Computed values

Calculations on Sn₄AuCs₃ (No. 59) with DFT (PBE) yield a theoretical density of 4.92 g/cc, a decomposition energy ΔEd (compound minus competing phases) of -63 meV atom⁻¹ and an E_coh per atom of 2.60 eV per atom. With DFT (PBE), we obtain for LuO₂H (No. 194) a theoretical density of 7.35 g/cc, a decomposition energy ΔEd (compound minus competing phases) of 75 meV atom⁻¹ and an E_coh per atom of 5.69 eV per atom. Calculations on half-Heusler SnRhTa with r2SCAN+rVV10 yield a theoretical density of 11.57 g/cc, a decomposition energy ΔEd (compound minus competing phases) of -96 meV atom⁻¹ and an E_coh per atom of 6.40 eV per atom. Calculations on Bi₂O₂S (No. 38) with r2SCAN+D4 yield a theoretical density of 8.44 g/cc and a decomposition energy ΔEd (compound minus competing phases) of 53 meV atom⁻¹. Calculations on LaSeI (Pmmn) with DFT (PBE) yield a theoretical density of 4.10 g/cc and an E_coh per atom of 4.54 eV per atom. With DFT (r2SCAN), we obtain for Be₂B₂O₅ (No. 46) a theoretical density of 2.61 g/cc and an E_coh per atom of 6.54 eV per atom. Calculations on LuIn (Pm-3m) with DFT (r2SCAN) yield a theoretical density of 9.73 g/cc, a decomposition energy ΔEd (compound minus competing phases) of 22 meV atom⁻¹, an E_coh per atom of 3.84 eV per atom and a total density of states (TDOS) at EF of 0.53 per eV per atom. Calculations on PdCd₂I₆ (No. 22) with DFT (PBE) yield a theoretical density of 2.45 g/cc, a decomposition energy ΔEd (compound minus competing phases) of 20 meV atom⁻¹ and an E_coh per atom of 1.93 eV per atom.